crystal & space group & case & method & remark & surface energy [J/m²] \\
\hline
(100) tetragonal Al$_{5}$P$_{2}$Sb$_{3}$ surface & I-4m2 & 6.2 Å film & PBEsol & - & 0.73 \\
(0001) rhombohedral Ir$_{2}$CoAl$_{4}$ surface & R-3m & 13.3 Å film & r2SCAN & - & 1.62 \\
MgNi4P2 & R-3m & (11-20) surface, 9.4 Å film & HSE06 & doubtful: it includes the strain energy of another functional's geometry & 1.47 \\
(10-10) hexagonal CdSe surface & - & 11.2 Å film & r2SCAN+D4 & doubtful: it includes the strain energy of another functional's geometry & 0.40 \\
Rb2NaRuF6 & Fm-3m & (110) surface plane, 6.0-Å-thick slab & r2SCAN+D3(BJ) & doubtful: the reference from which the result counts may be unsound & 0.51 \\
(010) monoclinic Ca$_{2}$Cu$_{2}$Ga surface & C2/c & 11.1 Å film & r2SCAN+D4 & doubtful: it includes the strain energy of another functional's geometry & 1.00 \\
CsLiCu2Br4 & I222 & (010) surface, 12.5 Å film & HSE06 & - & 0.06 \\
(100) monoclinic In$_{2}$Al$_{3}$N$_{5}$ surface & C2 & 10.9 Å film & N12 & doubtful: it includes the strain energy of another functional's geometry & 2.53 \\
(11-20) hexagonal YTlSeTe surface & P-6m2 & 4.2 Å film & PET-OMAD-S (machine-learned potential) & - & 0.42 \\
(11-20) hexagonal TiVMo$_{2}$N$_{4}$ surface & P-6m2 & 7.0 Å film & PBEsol & - & 2.99 \\
(10-10) rhombohedral Sc$_{4}$Pd$_{2}$AgIn surface & R-3m & 6.8 Å film & PBEsol & - & 1.39 \\
Co4NiCu & P3m1 & (11-20) surface, 7.4 Å film & vdW-DF & doubtful: it includes the strain energy of another functional's geometry & 2.38 \\